Calculated properties

We ran r²SCANh on YBi15O24 (space group P1) and found that its volume is 18 Å³/atom.
We ran DFT-r2SCAN on ScMo2O6 (space group P42/mnm) and found that its volume is 11 Å³/atom.